Crystal; Method; Length of the reacting Ru–C bond in the first reactant [Å]; Ru–C Mayer bond order in the first reactant (reacting bond); Atomic charge of Ru in the first reactant from Hirshfeld population analysis [e]; Reacting H-P bond distance in reactant 2 [Å]; Mayer bond order in reactant 2 of the H–P bond involved in the reaction
gas-phase protolysis RuCp2 + PH3 → Ru(PH2)Cp + CpH; ωB97X-D3(BJ); 2.17; 2.44; 0.30; 1.42; 0.98